## Cu$_2$HfSn (P6$_3$/mmc, no. 194)
r2SCAN results
shear modulus: 52 GPa
elastic modulus (E): 138 GPa

## HoZrPt6 (P4/mmm)
r2SCAN results
shear modulus: 93 GPa
elastic modulus (E): 243 GPa

## Hf$_2$Au (I4/mmm, no. 139)
r2SCAN results
shear modulus: 65 GPa
elastic modulus (E): 170 GPa

## Ti$_4$TaC$_5$ (I4/mmm, no. 139)
r2SCAN results
shear modulus: 214 GPa
elastic modulus (E): 511 GPa

## Zn(H2PO2)2 (Pmma)
r2SCAN+rVV10 results
shear modulus: 13 GPa
elastic modulus (E): 35 GPa

## Hf2CoSi2 (C2/m)
r2SCAN results
shear modulus: 112 GPa
elastic modulus (E): 276 GPa

## Sc$_7$W$_{12}$MoO$_{48}$ (P1, no. 1)
r2SCAN results
shear modulus: 25 GPa
elastic modulus (E): 62 GPa

## epsilon-Ag$_2$V$_4$O$_{11}$
r2SCAN results
shear modulus: 34 GPa
elastic modulus (E): 91 GPa

## Sr$_2$Zn$_2$Al (Immm, no. 71)
r2SCAN results
shear modulus: 20 GPa
elastic modulus (E): 51 GPa

## AgHg$_2$GaSe$_4$ (I$\bar{4}$2m, no. 121)
r2SCAN results
shear modulus: 15 GPa
elastic modulus (E): 42 GPa

## HgCd3Te4 (P-4m2)
r2SCAN+rVV10 results
shear modulus: 14 GPa
elastic modulus (E): 37 GPa

## Cu2Ga2Se3S (C2)
r2SCAN+rVV10 results
shear modulus: 34 GPa
elastic modulus (E): 88 GPa

## La$_2$BiO$_2$ (I4/mmm, no. 139)
r2SCAN results
shear modulus: 32 GPa
elastic modulus (E): 82 GPa

## ZrTi$_2$O$_6$ (P$\bar{3}$1m, no. 162)
r2SCAN results
shear modulus: 112 GPa
elastic modulus (E): 289 GPa

## Gd$_4$N$_2$S$_3$ (C2/m, no. 12)
r2SCAN results
shear modulus: 44 GPa
elastic modulus (E): 112 GPa

## ordered Mg$_{0.2}$Cd$_{0.8}$S (I$\bar{4}$m2, no. 119)
r2SCAN+rVV10 results
shear modulus: 17 GPa
elastic modulus (E): 46 GPa